Ta3W3Mo (R3m, rhombohedral), neutral Ta monovacancy (next to 2 Ta and 6 W), 28-atom supercell, referenced to the pure elements by HSE06 (remark: doubtful: it includes the strain energy of another functional's geometry) => defect formation energy 4.3 eV
scandium sesquitelluride (Sc2Te3) (Fddd, orthorhombic), (100) facet, t_film = 8.1 Å by r2SCAN => electron affinity 4.4 eV
ZrRh8Sb2 (Immm), (001) surface, 6.1 Å film by HSE06 => calculated band gap 0.0 eV
silicon ditelluride (SiTe2) (Ibam, orthorhombic) by rev-vdW-DF2 => heat of formation 0.0 eV per atom
Pd3In (P6_3/mmc, hexagonal), (0001) facet, t_film = 9.1 Å by r2SCAN+SOC => WF 4.8 eV
Ba4SrTa4O15 (P-3m1) by HSE06 => density 7.812 g cm⁻³, nearest-neighbor distance averaged over all atoms 2.086 Å, unit cell dimension a 5.760 Å, cell parameter along the c axis 11.84 Å, mean bond length at the Ba site for 9-fold coordination 2.844 Å, mean bond length at the Sr site for 9-fold coordination 2.806 Å
ZrTiO4, (110) film, about 7 Å thick ({100} on the underlying tetragonal axes) by r2SCAN => electron affinity 4.8 eV
W3Cr2 (P4/mmm, tetragonal), (110) facet, t_film = 4.3 Å by r2SCAN+rVV10 => WF 4.8 eV
ScWO4 (Cmmm) by HSE06 => calculated band gap 0.0 eV
Cr3Co (Immm, orthorhombic) by PBEsol => electronic density of states near the Fermi level (within about 0.4 eV) 1.179 states/eV per atom, degree of spin polarisation around EF -2.22 %, max. atomic spin moment ms 0.977 μ_B
Mg3WRh4 (I4/mmm, tetragonal), (100) facet, t_film = 6.5 Å by WC => WF 4.1 eV
VP2S6 (R3), sheet, 2 layers by r2SCAN+D3(BJ) => max. atomic spin moment ms 1.363 μ_B
TaNbCo2 (P21/m), (010) surface, 5.9 Å film by OFR2 (remark: doubtful: it includes the strain energy of another functional's geometry) => surface formation energy 2.8 J/m²
SrPtIn, slab cut parallel to the (001) plane, thickness t ≈ 14 Å (ordered-cell indices), Ni substitution at the outermost Pt sites by HSE06 => calculated band gap 0.0 eV
Cs3GeF7 (P4/mbm, tetragonal), Ga dopant on a Ge site, 1/4 substitution by r2SCAN+D3(BJ) => net magnetic moment of the simulation cell (spin only) 0.995 μ_B, max. atomic spin moment ms 0.212 μ_B
V3Cr4 (R3m, rhombohedral), (11-20) facet, t_film = 10.1 Å by SevenNet-l3i5 (machine-learned potential) => surface formation energy 3.1 J/m²